Calculations on calcium incorporated on the zirconium sublattice next to tantalum incorporated on the zirconium sublattice in monoclinic zirconium dioxide (charge 0, spin 1/2, about C1 symmetry, nucleus: O with 3 Zr at 2.04 to 2.18 Å, 2.8 Å from the atom with the most spin) with r2SCAN on HSE06 geometries (remark: this charge is never the stable one) yield an oxygen-17 quadrupole coupling constant (QCC) of -1.21 MHz and a site spin magnetisation (Voronoi-cell integration) of 0.056 electrons.